Computed values

| Formula | Symmetry | System | Theory | Remark | Result |
|---|---|---|---|---|---|
| diamond cubic Si | - | Al_Si-Pt_Si associate, most stable configuration of each charge state | HSE06 | - | Ω_rel at q = 0 3.3 Å³; minimum dE_f/dε over defect orientations for biaxial tensile strain in the (001) plane, charge state 0 -65 meV/%; (dE_f/dε_∥)_max over orientations, (001) biaxial strain, tension positive, q = 0 -6 meV/%; dE_f/dε for uniaxial stress ∥ [110] (ε > 0 in tension, q = 0, min. over orientations) -84 meV/%; dE_f/dε for uniaxial stress ∥ [110] (ε > 0 in tension, q = 0, max. over orientations) 23 meV/% |
| monoclinic HfO2 | - | Sn_Hf-Cu_i associate, most stable configuration of each charge state | DD-r²SCAN | not checked against measurements | defect relaxation volume in charge state +1 at E_F = E_VBM 6.4 Å³; relaxation volume ΔV_rel of the +1 charge state, Fermi energy at the conduction band edge 7.6 Å³; biaxial strain coefficient of the formation energy ((001) plane, tensile strain positive) in charge state +1, Fermi energy at the valence-band maximum -57 meV/%; first derivative of the defect formation energy with respect to tensile strain, [100] uniaxial stress, q = +1, Fermi level pinned at the top of the valence band -9 meV/% |
| MoN | Pnma | interstitial C, another low site, C takes a site of N and pushes that atom out, C next to 1 N, host N displaced off the lattice sites, 0.52 Å from the nearest ideal N site | r2SCAN | rough, from a coarse k-mesh | Ω_rel 11.6 Å³ |
| c-In2O3 | - | N_O-Si_In associate, most stable configuration of each charge state | r2SCAN | not checked against measurements | defect relaxation volume in charge state +4 at E_F = E_VBM 10.5 Å³; relaxation volume ΔV_rel of the +4 charge state, Fermi energy at the conduction band edge 32.1 Å³; biaxial strain coefficient of the defect formation energy ((001) plane, tensile positive), lowest value over all orientations, charge state +4, Fermi energy at the valence-band edge -228 meV/%; (dE_f/dε_∥)_max over orientations, (001) biaxial strain, tension positive, q = +4, E_F = E_VBM 27 meV/%; rate of change of the formation energy with uniaxial-stress tensile strain along [110], q = +4, Fermi energy at the valence band edge, lowest value over orientations -97 meV/%; upper limit over orientations of the formation energy vs. tensile strain slope, uniaxial stress along [110], charge +4, Fermi energy at the valence band edge 12 meV/% |
| monoclinic ZrO2 | #14 | Ca_Zr-N_O associate, most stable configuration of each charge state | DD-r²SCAN | not checked against measurements | defect relaxation volume in charge state +3 at E_F = E_VBM 17.6 Å³; relaxation volume ΔV_rel of the +3 charge state, Fermi energy at the conduction band edge 18.5 Å³; biaxial strain coefficient of the formation energy ((001) plane, tensile strain positive) in charge state +3, Fermi energy at the valence-band maximum -130 meV/%; first derivative of the defect formation energy with respect to tensile strain, [100] uniaxial stress, q = +3, Fermi level pinned at the top of the valence band -88 meV/% |
| α-Al2O3 | #167 | Zr_Al-H_i associate, most stable configuration of each charge state | r2SCAN | not checked against measurements | defect relaxation volume in charge state -1 at E_F = E_VBM 16.0 Å³; relaxation volume ΔV_rel of the -1 charge state, Fermi energy at the conduction band edge 8.0 Å³ |
| wurtzite AlN | P63mc | Be on Al's site next to Be on Al's site, in its lowest form at each charge | r2SCAN | the pair may not be bound; not checked against measurements | defect relaxation volume in charge state -2 at E_F = E_VBM -7.3 Å³; relaxation volume ΔV_rel of the -2 charge state, Fermi energy at the conduction band edge -20.8 Å³; biaxial strain coefficient of the formation energy ((001) plane, tensile strain positive) in charge state -2, Fermi energy at the valence-band maximum -72 meV/%; rate of change of the formation energy with uniaxial-stress tensile strain along [100], q = -2, Fermi energy at the valence band edge, lowest value over orientations -31 meV/%; upper limit over orientations of the formation energy vs. tensile strain slope, uniaxial stress along [100], charge -2, Fermi energy at the valence band edge -23 meV/% |
| CuAu-I ordered InGaAs2 | P-4m2 | Ta on Ga's site, an ordered alloy, in its lowest form at each charge | r2SCAN | not checked against measurements | defect relaxation volume in charge state +1 at E_F = E_VBM 8.3 Å³; relaxation volume ΔV_rel of the +1 charge state, Fermi energy at the conduction band edge 23.6 Å³; biaxial strain coefficient of the formation energy ((001) plane, tensile strain positive) in charge state +1, Fermi energy at the valence-band maximum -91 meV/%; strain derivative of the defect formation energy, dE_f/dε, for uniaxial tensile stress along [100] (tetragonal cell axes), q = +1, E_F at the VBM -45 meV/% |
| hafnon (HfSiO4) | - | Ti_Hf-V_O associate, most stable configuration of each charge state | r2SCAN | not checked against measurements | Ω_rel at q = 0 -9.2 Å³; slope of the defect formation energy versus biaxial strain in the (001) plane (tensile positive) for charge state 0 166 meV/%; dE_f/dε for uniaxial stress ∥ [100] (ε > 0 in tension, q = 0, min. over orientations) 69 meV/%; dE_f/dε for uniaxial stress ∥ [100] (ε > 0 in tension, q = 0, max. over orientations) 89 meV/% |
| β-Ga2O3 | C2/m | C on O's site next to Ge on Ga's site, in its lowest form at each charge | DD-r²SCAN | not checked against measurements | Ω_rel at q = 0 3.6 Å³ |
| diamond-cubic Ge | - | In_Ge-V_Ge associate, most stable configuration of each charge state | DD-r²SCAN | - | defect relaxation volume in charge state -2 at E_F = E_VBM -14.1 Å³; relaxation volume ΔV_rel of the -2 charge state, Fermi energy at the conduction band edge -29.6 Å³; biaxial strain coefficient of the defect formation energy ((001) plane, tensile positive), lowest value over all orientations, charge state -2, Fermi energy at the valence-band edge 64 meV/%; (dE_f/dε_∥)_max over orientations, (001) biaxial strain, tension positive, q = -2, E_F = E_VBM 95 meV/%; rate of change of the formation energy with uniaxial-stress tensile strain along [110], q = -2, Fermi energy at the valence band edge, lowest value over orientations -51 meV/%; upper limit over orientations of the formation energy vs. tensile strain slope, uniaxial stress along [110], charge -2, Fermi energy at the valence band edge 114 meV/% |
| wurtzite GaN | - | Ca_Ga-Mg_Ga associate, most stable configuration of each charge state | DD-r²SCAN | not checked against measurements | defect relaxation volume in charge state -1 at E_F = E_VBM 13.9 Å³; relaxation volume ΔV_rel of the -1 charge state, Fermi energy at the conduction band edge 7.8 Å³; biaxial strain coefficient of the formation energy ((001) plane, tensile strain positive) in charge state -1, Fermi energy at the valence-band maximum -317 meV/%; first derivative of the defect formation energy with respect to tensile strain, [100] uniaxial stress, q = -1, Fermi level pinned at the top of the valence band -107 meV/% |
| AlOs | #221 | He bound to the Os vacancy, He adjacent to 8 Al and 6 Os | r2SCAN | rough, from a coarse k-mesh | Ω_rel 1.0 Å³ |
| zincblende InP | - | Cr_In center, most stable configuration of each charge state | DD-r²SCAN | - | defect relaxation volume in charge state -1 at E_F = E_VBM -8.0 Å³; relaxation volume ΔV_rel of the -1 charge state, Fermi energy at the conduction band edge -22.1 Å³; biaxial strain coefficient of the defect formation energy ((001) plane, tensile positive), lowest value over all orientations, charge state -1, Fermi energy at the valence-band edge -26 meV/%; (dE_f/dε_∥)_max over orientations, (001) biaxial strain, tension positive, q = -1, E_F = E_VBM 62 meV/%; rate of change of the formation energy with uniaxial-stress tensile strain along [110], q = -1, Fermi energy at the valence band edge, lowest value over orientations -13 meV/%; upper limit over orientations of the formation energy vs. tensile strain slope, uniaxial stress along [110], charge -1, Fermi energy at the valence band edge 31 meV/% |
| 4H-SiC | - | Cl_C-N_C associate, most stable configuration of each charge state | DD-r²SCAN | not checked against measurements | defect relaxation volume in charge state +1 at E_F = E_VBM 12.4 Å³; relaxation volume ΔV_rel of the +1 charge state, Fermi energy at the conduction band edge 12.9 Å³; biaxial strain coefficient of the formation energy ((001) plane, tensile strain positive) in charge state +1, Fermi energy at the valence-band maximum -378 meV/%; rate of change of the formation energy with uniaxial-stress tensile strain along [100], q = +1, Fermi energy at the valence band edge, lowest value over orientations -278 meV/%; upper limit over orientations of the formation energy vs. tensile strain slope, uniaxial stress along [100], charge +1, Fermi energy at the valence band edge -74 meV/% |
| c-BN | - | C_B-Si_B associate, most stable configuration of each charge state | r2SCAN | the pair may not be bound; not checked against measurements | defect relaxation volume in charge state +2 at E_F = E_VBM 6.2 Å³; relaxation volume ΔV_rel of the +2 charge state, Fermi energy at the conduction band edge 7.3 Å³; biaxial strain coefficient of the defect formation energy ((001) plane, tensile positive), lowest value over all orientations, charge state +2, Fermi energy at the valence-band edge -248 meV/%; (dE_f/dε_∥)_max over orientations, (001) biaxial strain, tension positive, q = +2, E_F = E_VBM -233 meV/%; rate of change of the formation energy with uniaxial-stress tensile strain along [110], q = +2, Fermi energy at the valence band edge, lowest value over orientations -127 meV/%; upper limit over orientations of the formation energy vs. tensile strain slope, uniaxial stress along [110], charge +2, Fermi energy at the valence band edge -114 meV/% |
| cubic ZnS | - | S_Zn center, most stable configuration of each charge state | r2SCAN | not checked against measurements | defect relaxation volume in charge state -1 at E_F = E_VBM 10.8 Å³; relaxation volume ΔV_rel of the -1 charge state, Fermi energy at the conduction band edge 1.4 Å³; biaxial strain coefficient of the defect formation energy ((001) plane, tensile positive), lowest value over all orientations, charge state -1, Fermi energy at the valence-band edge -51 meV/%; (dE_f/dε_∥)_max over orientations, (001) biaxial strain, tension positive, q = -1, E_F = E_VBM -38 meV/%; rate of change of the formation energy with uniaxial-stress tensile strain along [110], q = -1, Fermi energy at the valence band edge, lowest value over orientations -50 meV/%; upper limit over orientations of the formation energy vs. tensile strain slope, uniaxial stress along [110], charge -1, Fermi energy at the valence band edge -3 meV/% |
| β-Si3N4 | P63/m | B on Si's site next to Mg on Si's site, in its lowest form at each charge | DD-r²SCAN | not checked against measurements | Ω_rel at q = 0 4.6 Å³ |
| zincblende GaAs | #216 | Se_As-H_i associate, most stable configuration of each charge state | DD-r²SCAN | the pair may not be bound | defect relaxation volume in charge state +2 at E_F = E_VBM 18.3 Å³; relaxation volume ΔV_rel of the +2 charge state, Fermi energy at the conduction band edge 54.6 Å³; biaxial strain coefficient of the defect formation energy ((001) plane, tensile positive), lowest value over all orientations, charge state +2, Fermi energy at the valence-band edge -99 meV/%; (dE_f/dε_∥)_max over orientations, (001) biaxial strain, tension positive, q = +2, E_F = E_VBM -96 meV/%; rate of change of the formation energy with uniaxial-stress tensile strain along [110], q = +2, Fermi energy at the valence band edge, lowest value over orientations -63 meV/%; upper limit over orientations of the formation energy vs. tensile strain slope, uniaxial stress along [110], charge +2, Fermi energy at the valence band edge -34 meV/% |
| Al2Pt | #225 | S hopping between interstitial positions, highest transition state on the 3D diffusion pathway, S neighbors Pt ×1 and Al ×6, host Pt moved off-lattice, with S dislodging one Pt and taking its place in the equilibrium geometry | r2SCAN | rough, from a coarse k-mesh | Ω_rel 21.1 Å³ |
| rocksalt MgO | - | Na_Mg-Ti_Mg associate, most stable configuration of each charge state | HSE06 | not checked against measurements | defect relaxation volume in charge state +1 at E_F = E_VBM 5.4 Å³; relaxation volume ΔV_rel of the +1 charge state, Fermi energy at the conduction band edge 15.8 Å³; biaxial strain coefficient of the defect formation energy ((001) plane, tensile positive), lowest value over all orientations, charge state +1, Fermi energy at the valence-band edge -82 meV/%; (dE_f/dε_∥)_max over orientations, (001) biaxial strain, tension positive, q = +1, E_F = E_VBM -68 meV/%; rate of change of the formation energy with uniaxial-stress tensile strain along [110], q = +1, Fermi energy at the valence band edge, lowest value over orientations -44 meV/%; upper limit over orientations of the formation energy vs. tensile strain slope, uniaxial stress along [110], charge +1, Fermi energy at the valence band edge -21 meV/% |
| VC | #225 | O bound to the V vacancy, O with 5 V in its coordination shell, host C pushed out of the lattice sites | r2SCAN | run without spin, though r2SCAN would give the crystal moments; rough, from a coarse k-mesh | Ω_rel -0.3 Å³ |
| HfZrO4 | Pc | Al on Zr's site next to La on Zr's site, an ordered alloy, in its lowest form at each charge | HSE06 | not checked against measurements | defect relaxation volume in charge state -2 at E_F = E_VBM 9.4 Å³; relaxation volume ΔV_rel of the -2 charge state, Fermi energy at the conduction band edge 6.0 Å³; biaxial strain coefficient of the formation energy ((001) plane, tensile strain positive) in charge state -2, Fermi energy at the valence-band maximum -149 meV/%; first derivative of the defect formation energy with respect to tensile strain, [100] uniaxial stress, q = -2, Fermi level pinned at the top of the valence band -1 meV/% |
| alpha-quartz SiO2 | - | Al_Si-S_O associate, most stable configuration of each charge state | r2SCAN | not checked against measurements | defect relaxation volume in charge state +1 at E_F = E_VBM 2.7 Å³; relaxation volume ΔV_rel of the +1 charge state, Fermi energy at the conduction band edge 17.6 Å³; biaxial strain coefficient of the formation energy ((001) plane, tensile strain positive) in charge state +1, Fermi energy at the valence-band maximum 32 meV/%; rate of change of the formation energy with uniaxial-stress tensile strain along [100], q = +1, Fermi energy at the valence band edge, lowest value over orientations -71 meV/%; upper limit over orientations of the formation energy vs. tensile strain slope, uniaxial stress along [100], charge +1, Fermi energy at the valence band edge 61 meV/% |